DFT results

We ran DD-PBE0 on H_i in a-InGaZnO4 (quench rate 270 K/ps) (sample #7 (168 atoms), Fermi level at the CBM, relative to ½H2) (remark: a learned potential made the glass; the activation energy is too high, to judge by measurements) and found that its formation plus migration energy for long-range diffusion, from the lowest-energy site, charge state +1 is 0.74 eV.